First-principles data

According to HSE06 + one-dimensional multiphonon theory, the (Hᵢ + Si_{Hf}) complex in monoclinic hafnia (P2₁/c, #14) (spin-polarized, total moment 1 μB at charge state 0 and 0 μB at charge state -1) (remark: one charge is never the lowest (negative U); one vibration describes it poorly; such values missed their lab check badly, and real capture can be far faster) has a direct MPE electron capture cross section at 300 K (initial charge 0) of 2.8e-16 cm², a direct MPE electron capture cross section at 150 K (initial charge 0) of 3.8e-16 cm², a direct MPE electron capture cross section at 450 K (initial charge 0) of 2.6e-16 cm², an electron trapping coefficient at 300 K via direct multiphonon emission, trap charge state 0 prior to capture of 2.6e-09 cm³/s and a thermal activation energy of σ_n near 300 K, electron capture at q = 0 of -0.01 eV.
According to HISS + one-dimensional multiphonon theory with HSE06 coupling, Pt on Al's site in wurtzite AlN (P63mc) (net spin 1 μB at charge +2 and 2 μB at charge +1) (remark: from an extrapolated curve; other routes probably dominate; such values missed their lab check badly, and real capture can be far faster) has a σ_p(T = 300 K) for direct multiphonon capture of a hole at a defect of charge +1 of 1.1e-21 cm².
According to DD-r2SCAN + one-dimensional multiphonon theory with HSE06 coupling, the (Hᵢ + Cl_{C}) complex in 4H-silicon carbide (P6₃mc, #186) (hexagonal C site, spin moment 1 μB in charge state +1 and 0 μB in charge state 0, metastable in charge state +1) (remark: near or past the s-wave limit, so it only shows fast capture; depends on where the coupling is taken; such values missed their lab check badly, and real capture can be far faster) has a direct MPE electron capture cross section at 300 K (initial charge +1) of 4.3e-14 cm².
According to DD-r2SCAN + one-dimensional multiphonon theory with HSE06 coupling, Pd_{Ti} in rutile titania (spin-polarized, total moment 1 μB at charge state +1 and 0 μB at charge state 0) (remark: the same atoms are lower as another defect; depends on the cell's size; the host also self-traps holes; from an extrapolated curve; such values missed their lab check badly, and real capture can be far faster) has a σ_p(T = 300 K) for direct multiphonon capture of a hole at a defect of charge 0 of 3.3e-15 cm².